PBE gives orthorhombic As₂CdGe (Amm2, #38) ((001) plane strained biaxially by -2%) a longest Ge bond length in the first coordination shell of 2.688 angstrom and a lattice strain Δd/d0 of the (001) planes of 2.465 %.
PBEsol gives monoclinic Ge₄N₈SiSn (Pm, #6) (uniaxial [100] strain of -2.4%) a longest Ge bond length in the first coordination shell of 1.894 angstrom and a mean lateral strain ε_lat of 0.623 %.
PBE gives GeO2 (Cc) (-1.5% biaxial strain in the (001) plane) a longest Ge bond length in the first coordination shell of 1.774 angstrom and a lattice strain Δd/d0 of the (001) planes of 0.693 %.
PBEsol gives GeSi2N4 (Pm) (-1.5% uniaxial strain along [100]) a longest Ge bond length in the first coordination shell of 1.831 angstrom and a mean lateral strain ε_lat of 0.426 %.
PBEsol gives orthorhombic Ge₅SiTa₁₀ (Fmm2, #42) ((001) plane strained biaxially by +1.2%) a longest Ge bond length in the first coordination shell of 3.020 angstrom and a lattice strain Δd/d0 of the (001) planes of -0.888 %.
PBEsol predicts that orthorhombic GeSiTi₂ (Pmma, #51) has a longest Ge bond length in the first coordination shell of 2.578 angstrom.
PBEsol gives orthorhombic GeO₈Sn₃ (Pmmm, #47) ((001) plane strained biaxially by -0.5%) a longest Ge bond length in the first coordination shell of 1.981 angstrom and a lattice strain Δd/d0 of the (001) planes of 0.164 %.
PBE predicts that monoclinic GeSi₃ (Cm, #8) (uniaxial [001] strain of -2%) has a longest Ge bond length in the first coordination shell of 2.476 angstrom and a mean lateral strain ε_lat of 0.356 %.
PBE gives monoclinic GeO₆Si₂ (C2, #5) (uniaxial [001] strain of -1.5%) a longest Ge bond length in the first coordination shell of 1.753 angstrom and a mean lateral strain ε_lat of 0.340 %.
rVV10 predicts that Sn3GeO4 (Cm) (at 3 GPa) has a longest Ge bond length in the first coordination shell of 1.968 angstrom and a ΔV/V0 of -8.133 %.
PBE predicts that orthorhombic Ge₅Si₃Sn₂ (Imm2, #44) ((001) plane strained biaxially by +1%) has a longest Ge bond length in the first coordination shell of 2.688 angstrom and a lattice strain Δd/d0 of the (001) planes of -0.747 %.
r2SCAN predicts that Sn3Ge4Te7 (C2/m) (-1.5% biaxial strain in the (010) plane) has a longest Ge bond length in the first coordination shell of 3.025 angstrom and a lattice strain Δd/d0 of the (010) planes of 0.768 %.
PBEsol predicts that orthorhombic PdNiGe₂ (palladium nickel germanide) (Pmc2₁, #26) (uniaxial [010] strain of -1.5%) has a longest Ge bond length in the first coordination shell of 2.884 angstrom and a mean lateral strain ε_lat of 0.571 %.
PBE predicts that orthorhombic GeO₄Sn (Cmmm, #65) has a longest Ge bond length in the first coordination shell of 1.964 angstrom.
r2SCAN gives C54 Ge₂Ti (Fddd, #70) ((001) plane strained biaxially by -1.5%) a longest Ge bond length in the first coordination shell of 2.862 angstrom and a lattice strain Δd/d0 of the (001) planes of 0.708 %.
PBEsol gives monoclinic GeNi₃PtSi₃ (Pm, #6) (uniaxial [100] strain of -1.5%) a longest Ge bond length in the first coordination shell of 2.572 angstrom and a mean lateral strain ε_lat of 0.510 %.
PBE predicts that monoclinic GePd₄Si₃ (Pm, #6) (uniaxial [100] strain of -1%) has a longest Ge bond length in the first coordination shell of 2.839 angstrom and a mean lateral strain ε_lat of 0.369 %.
r2SCAN gives monoclinic GeSi₇ (C2/m, #12) ((010) plane strained biaxially by -1.5%) a longest Ge bond length in the first coordination shell of 2.376 angstrom and a lattice strain Δd/d0 of the (010) planes of 0.755 %.
PBE gives monoclinic CoGePt₃Si₃ (Pm, #6) (uniaxial [100] strain of -1.5%) a longest Ge bond length in the first coordination shell of 2.689 angstrom and a mean lateral strain ε_lat of 0.541 %.
LDA predicts that monoclinic CGe₈Si₇ (Cm, #8) (under an applied pressure of 2 GPa) has a longest Ge bond length in the first coordination shell of 2.436 angstrom and a ΔV/V0 of -2.084 %.
PBE gives Mg6SiSnGe (Imm2) (+2.4% biaxial strain in the (010) plane) a longest Ge bond length in the first coordination shell of 2.851 angstrom and a lattice strain Δd/d0 of the (010) planes of -1.231 %.
r2SCAN+rVV10 gives monoclinic Ge₄SeSnTe₄ (Cm, #8) ((100) plane strained biaxially by -3%) a longest Ge bond length in the first coordination shell of 3.245 angstrom and a lattice strain Δd/d0 of the (100) planes of 5.438 %.
PBEsol predicts that monoclinic GeSiW (Cm, #8) (uniaxial [100] strain of -1.2%) has a longest Ge bond length in the first coordination shell of 2.695 angstrom and a mean lateral strain ε_lat of 0.199 %.
PBEsol gives TiNbGe2Si2 (C2) (-0.5% uniaxial strain along [100]) a longest Ge bond length in the first coordination shell of 3.289 angstrom and a mean lateral strain ε_lat of 0.083 %.